{"formula": "W3Ta2Hf", "sg": "P-3m1, trigonal", "xc": "DFT (PBEsol)", "electronic DOS in a window of about ±0.2 eV centered on the Fermi energy [states/eV per atom]": 0.976, "G_VRH [GPa]": 70.20, "Young's modulus (Voigt–Reuss–Hill average) [GPa]": 191.6, "single-crystal elastic constant C11 [GPa]": 325.1, "single-crystal elastic constant C12 [GPa]": 186.3, "single-crystal elastic constant C13 [GPa]": 191.8}
{"formula": "WTa3CN3", "sg": "Pm, monoclinic", "xc": "DFT-LDA", "electronic DOS in a window of about ±0.2 eV centered on the Fermi energy [states/eV per atom]": 0.077}
{"formula": "ZnZr3Hf2", "sg": "P4/mmm, tetragonal", "xc": "r2SCAN meta-GGA", "electronic DOS in a window of about ±0.2 eV centered on the Fermi energy [states/eV per atom]": 1.176, "Drude plasma energy ħω_p averaged over directions [eV]": 4.209, "intraband plasma frequency ωp (E ∥ ab) [eV]": 4.569, "c-axis Drude plasma frequency [eV]": 3.375, "directionally averaged resistivity–mean free path product [10⁻¹⁶ Ω m²]": 10.31, "resistivity–mean free path product in the basal plane [10⁻¹⁶ Ω m²]": 8.530}
{"formula": "Sc3N2", "sg": "P-3m1", "case": "+0.5% biaxial strain in the (0001) plane", "xc": "r2SCAN meta-GGA", "electronic DOS in a window of about ±0.2 eV centered on the Fermi energy [states/eV per atom]": 0.323, "strain energy [meV/atom]": 0.811, "mean in-plane stress σ∥ (positive = tensile) [GPa]": 1.810}
{"formula": "AlMo4SiN2", "sg": "P-6m2, hexagonal", "case": "keeping the Ti4AlSiN2 lattice", "xc": "rev-vdW-DF2", "electronic DOS in a window of about ±0.2 eV centered on the Fermi energy [states/eV per atom]": 0.975}
{"formula": "V2Ti2C3", "sg": "I4/mmm, tetragonal", "xc": "vdW-DF-cx", "electronic DOS in a window of about ±0.2 eV centered on the Fermi energy [states/eV per atom]": 0.641}
{"formula": "bcc molybdenum", "xc": "DFT-LDA", "electronic DOS in a window of about ±0.2 eV centered on the Fermi energy [states/eV per atom]": 0.598, "⟨vF⟩ [10⁵ m/s]": 8.210}
{"formula": "TaNi4Al5", "sg": "P4/mmm", "xc": "DFT-LDA", "electronic DOS in a window of about ±0.2 eV centered on the Fermi energy [states/eV per atom]": 0.377}
{"formula": "GaNi3Ba2", "sg": "Pmm2, orthorhombic", "xc": "HSE06 hybrid DFT", "electronic DOS in a window of about ±0.2 eV centered on the Fermi energy [states/eV per atom]": 0.439, "G_VRH [GPa]": 22.70, "Young's modulus (Voigt–Reuss–Hill average) [GPa]": 59.34, "ν (Hill average)": 0.307, "vL (polycrystal) [km s⁻¹]": 3.643, "transverse wave speed cT in a polycrystalline solid [km s⁻¹]": 1.922}
{"formula": "Bi2Te3-type indium(III) telluride", "sg": "R-3m, rhombohedral", "case": "uniaxial [11-20] strain of +3%", "xc": "optB88-vdW", "remark": "doubtful: the result may owe much to the strain of another method's geometry", "electronic DOS in a window of about ±0.2 eV centered on the Fermi energy [states/eV per atom]": 0.305}
{"formula": "Y2Pd2PBiO2", "sg": "P4mm, tetragonal", "xc": "mBEEF", "electronic DOS in a window of about ±0.2 eV centered on the Fermi energy [states/eV per atom]": 0.704}
{"formula": "Al2Ag4TiHf", "sg": "P-6m2, hexagonal", "xc": "BEEF-vdW", "electronic DOS in a window of about ±0.2 eV centered on the Fermi energy [states/eV per atom]": 0.543}
{"formula": "AuAs", "sg": "Cmcm, orthorhombic", "case": "keeping the AuSb lattice", "xc": "DFT-LDA", "electronic DOS in a window of about ±0.2 eV centered on the Fermi energy [states/eV per atom]": 0.479, "⟨vF⟩ [10⁵ m/s]": 5.501}
{"formula": "HfTiSe4", "sg": "P2/m", "case": "-1% biaxial strain in the (100) plane", "xc": "optB88-vdW", "electronic DOS in a window of about ±0.2 eV centered on the Fermi energy [states/eV per atom]": 0.189, "strain energy [meV/atom]": 2.020, "mean in-plane stress σ∥ (positive = tensile) [GPa]": -1.327}
{"formula": "AgPtY", "sg": "Cmcm, orthorhombic", "xc": "HSE06 hybrid DFT", "electronic DOS in a window of about ±0.2 eV centered on the Fermi energy [states/eV per atom]": 0.378}
{"formula": "LaRh2GeP", "sg": "I4mm", "xc": "BEEF-vdW", "electronic DOS in a window of about ±0.2 eV centered on the Fermi energy [states/eV per atom]": 0.675}